Computed values

When Sn-substituted Pca2₁ ZrO2, 6.25% of cation sites (+2% biaxially strained (001) film, disorder represented by a single Zr30Sn2O64 SQS, concerted polarization flip along the tetragonal pathway) is calculated with DFT-PBEsol (remark: not checked against measurements; the tetragonal structure is no minimum here, so the path may pass by others), the energy of the reversed state relative to the start, with the dopants left in place is 1.8 meV per formula unit and the spontaneous polarization (half the charge switched along c) is 42.9 μC/cm².
When polar orthorhombic (Pca21) ZrO2 with S on 1.56% of the anion sites (stress-free, Zr32O63S cell, uniform polarization reversal with the polar and spacer layers swapping roles) is calculated with DFT-PBEsol (remark: not checked against measurements), the energy of the reversed state relative to the start, with the dopants left in place is 20.1 meV per formula unit and the spontaneous polarization (half the charge switched along c) is 53.8 μC/cm².
When HfO2:Ho (Pca2₁, 6.25% cation-site substitution, 1.56% of O sites vacant for charge balance) (at zero stress, one Hf30Ho2O63 SQS realization, spatially uniform switching, roles of polar and spacer layers exchanged) is calculated with DFT-PBEsol (remark: not checked against measurements), the energy of the reversed state relative to the start, with the dopants left in place is 16.3 meV per formula unit and the spontaneous polarization (half the charge switched along c) is 49.3 μC/cm².
When HfO2:Y (Pca2₁, 6.25% cation-site substitution, 1.56% of O sites vacant for charge balance) (+3% biaxially strained (001) film, disorder represented by a single Hf30Y2O63 SQS, concerted polarization flip along the tetragonal pathway) is calculated with r2SCAN+rVV10 (remark: not checked against measurements; the tetragonal structure is no minimum here, so the path may pass by others), the energy of the reversed state relative to the start, with the dopants left in place is 15.2 meV per formula unit and the spontaneous polarization (half the charge switched along c) is 37.3 μC/cm².